Computed values

crystal	symmetry	case	functional	remark	result
hydroxylated wurtzite ZnO(0001) (5.6 bridging OH/nm²)	-	O atom (bonded to H and C, and to Zn of the surface; donating an H bond to O) of intact adsorbed hexafluoroacetylacetone (enol), coverage 0.92 per nm²	r2SCAN on r2SCAN+rVV10 geometries	the slab has an unscreened polarization field; a bond of the surface opens	ground-state QTAIM charge of O -1.20 e; Bader charge on O in the core-hole state, including the charge of the hole -0.78 e; increase in the adsorbate's Bader electron population with the core hole (an overestimate of the charge transfer) 0.27
hydroxylated monoclinic HfO2(001), with 7.6 bridging OH per nm²	-	surface O atom (bonded to 2 Hf, and to Al of the adsorbate; 0.2 Å below the adsorbate-free surface's top heavy atom) beside intact adsorbed AlCl3, coverage 0.95 per nm²	r2SCAN on r2SCAN+rVV10 geometries	at best metastable, as a reacted form is lower	ground-state QTAIM charge of O -1.44 e; Bader charge on O in the core-hole state, including the charge of the hole -0.85 e
bare hexagonal La2O3(0001) surface	-	surface O atom (bonded to 4 La; 0.8 Å below the adsorbate-free surface's top heavy atom; one of 2 alike) beside reacted NF3 (split into NO (with O from the slab, on La and O) and 3 × F (on La)), coverage 0.83 per nm²	r2SCAN on r2SCAN+rVV10 geometries	other products may be lower	ground-state QTAIM charge of O -1.36 e; difference between the highest and lowest initial-state O 1s shifts of like atoms 0.06 eV
magnesium oxide	-	B(Mg)-Na(Mg) complex, charge 0, atom: O with 1 B at 1.40 Å, 3 Mg at 2.14 to 2.25 Å and 1 Na at 2.24 Å, 1.4 Å from the defect	r2SCAN	-	O Bader charge q (ground state) -1.66 e; shift in the QTAIM atomic charge of O from its value in the defect-free crystal 0.01 e
α-quartz SiO2(10-10) with 7.6 vicinal silanols per nm²	-	surface O atom (bonded to Si, and to Al of the adsorbate; accepting an H bond from O; 0.3 Å below the adsorbate-free surface's top heavy atom) beside the adsorbed product of the step O-H* + AlMe3 → O-AlMe2* + CH4, coverage 0.76 per nm²	r2SCAN on r2SCAN+rVV10 geometries	the product may have lower forms	ground-state QTAIM charge of O -1.62 e; Bader charge on O in the core-hole state, including the charge of the hole -0.91 e
Ti3AlC(001)–amorphous HfO2–Ti3AlC(001) junction	-	added O atom (bonded to 6 Ti at 2.06 to 2.15 Å; 2.0 Å into the electrode from the electrode's outer plane) at O on C's site (2.0 Å into the electrode from the electrode's outer plane) in a stack	r2SCAN	one small model of the interface; the stack's own moments are left out	ground-state QTAIM charge of O -1.54 e
hydroxylated bixbyite In2O3(111) substrate with 3.4 × 10¹⁴ bridging OH groups/cm²	-	O atom (in C2H6InO3; bonded to H and O; donating an H bond to O) of the adsorbed product of the step O-InMe2* + O3 → O-InMe(CH2-OOOH)* (earlier: InMe3 binds at O-H and loses Me as CH4), coverage 0.56 per nm²	r2SCAN on r2SCAN+rVV10 geometries	the product may have lower forms	ground-state QTAIM charge of O -0.65 e
(111)-oriented TiN with O on every N site of the next growth layer and H attached to one of every three such O atoms	-	surface O atom (bonded to 3 Ti; accepting an H bond from N; 0.1 Å below the adsorbate-free surface's top heavy atom; one of 3 alike) beside reacted Hf(NEtMe)4 (turned into C12H35HfN4 (with H3 from the slab, on O)), coverage 0.62 per nm²	r2SCAN on r2SCAN+rVV10 geometries	an idealized termination; other products may be lower; the hole is probably overscreened in this small cell	Bader charge on O in the core-hole state, including the charge of the hole -0.82 e
(001)-oriented anatase TiO2 after surface hydroxylation (4.7 × 10¹⁴ terminal OH groups/cm²)	-	surface O atom (bonded to 2 Ti, and to Hf of the adsorbate; 1.3 Å below the adsorbate-free surface's top heavy atom; one of 2 alike) beside intact adsorbed HfBr4, coverage 0.78 per nm²	r2SCAN on r2SCAN+rVV10 geometries	the real surface's full reconstruction is left out	ground-state QTAIM charge of O -1.19 e; Bader charge on O in the core-hole state, including the charge of the hole -0.77 e
hafnon (hafnium silicate)	-	Al(Si)-V(O) complex, charge +1	r2SCAN	-	2-atom average of the O net atomic charge (Bader) at 3.3 Å from the defect center -1.48 e; QTAIM charge of a single O atom 3.4 Å away from the defect centre -1.50 e; QTAIM charge of a single Hf atom 3.5 Å away from the defect centre 2.70 e; 2-atom average of the O net atomic charge (Bader) at 3.8 Å from the defect center -1.49 e; QTAIM charge of a single Si atom 4.0 Å away from the defect centre 3.18 e; QTAIM charge of a single Si atom 5.1 Å away from the defect centre 3.18 e
ZrSiO4	I41/amd	P on Si's site next to Y on Zr's site, charge 0, atom: O with 1 P at 1.53 Å, 1 Zr at 2.23 Å and 1 Y at 2.44 Å, 1.5 Å from the defect	r2SCAN	-	O Bader charge q (ground state) -1.51 e; shift in the QTAIM atomic charge of O from its value in the defect-free crystal -0.03 e
clean C54 TiSi2(001) surface	-	O atom (bonded to C, and to Ti of the surface; one of 4 alike) of intact adsorbed dicobalt hexacarbonyl tert-butylacetylene, coverage 0.64 per nm²	r2SCAN on r2SCAN+rVV10 geometries	the thin slab distorts; the surface is metastable, as it has a lower form; partly dissociated, with a bond stretched by over 18%	ground-state QTAIM charge of O -1.13 e; Bader charge on O in the core-hole state, including the charge of the hole -0.74 e; increase in the adsorbate's Bader electron population with the core hole (an overestimate of the charge transfer) 0.87; difference between the highest and lowest initial-state O 1s shifts of like atoms 0.22 eV